Calculations on monoclinic AuAg$_2$Sn$_4$ [No. 12] (biaxial ε$_∥$ = -3%, (001) plane) with DFT (PBEsol) yield an average DOS within approximately ±0.2 eV of the Fermi level of 0.372 states/eV per atom, an energy relative to the unstrained structure of 11.65 meV/atom and an average in-plane stress (σ$_{xx}$ + σ$_{yy}$)/2 (tensile > 0) of -2.285 GPa.
With DFT (r2SCAN), we obtain for orthorhombic CaAg$_2$ [No. 74] (biaxial ε$_∥$ = -2%, (001) plane) (remark: doubtful: the k-mesh, or the interpolation on it, may be too coarse) an average DOS within approximately ±0.2 eV of the Fermi level of 0.350 states/eV per atom.
With HSE06+D3(BJ), we obtain for trigonal NbSSe [No. 156] (at the lattice parameters of MoSSe) an average DOS within approximately ±0.2 eV of the Fermi level of 0.560 states/eV per atom.
Calculations on orthorhombic NbV$_2$Si [No. 40] (+1% biaxial (100) strain at constant perpendicular cell length) with DFT (r2SCAN) yield an average DOS within approximately ±0.2 eV of the Fermi level of 1.318 states/eV per atom, an energy relative to the unstrained structure of 4.431 meV/atom and an average in-plane stress (σ$_{xx}$ + σ$_{yy}$)/2 (tensile > 0) of 4.324 GPa.
Calculations on trigonal PdNi$_2$ [No. 164] with rMS-RPBEl yield an average DOS within approximately ±0.2 eV of the Fermi level of 1.203 states/eV per atom, an average v$_F$ of 3.118 10⁵ m/s, a spin polarization around the Fermi energy of -71.41 % and a largest local spin magnetic moment μ$_{spin}$ of 0.830 Bohr magnetons.
With optB88-vdW, we obtain for orthorhombic TiWPt$_2$Al$_4$ [No. 25] (biaxial ε$_∥$ = -3%, (001) plane) an average DOS within approximately ±0.2 eV of the Fermi level of 0.518 states/eV per atom.
Calculations on cubic Nb$_6$GaPt [No. 200] with DFT (PBEsol) yield an average DOS within approximately ±0.2 eV of the Fermi level of 1.481 states/eV per atom.
Calculations on LaNiCd [P-62m] (on the lattice of LaNiIn) with DFT (r2SCAN) yield an average DOS within approximately ±0.2 eV of the Fermi level of 0.704 states/eV per atom.